Calculated properties

Calculations on Cs2IBr (P4/mmm) with PBE+D3 yield a K0 of 12 GPa.
With DFT-PBEsol, we obtain for Bi2TiAlO6 (P4/mmm, No. 123) a K0 of 196 GPa.
With DFT-PBE, we obtain for fcc Pt a K0 of 250 GPa. In experiments on Pt (Fm-3m), the bulk modulus is 279 GPa.
With MACE-MPA-0 (machine-learned potential), we obtain for NdTiO2S (P4/mmm, No. 123) a K0 of 144 GPa.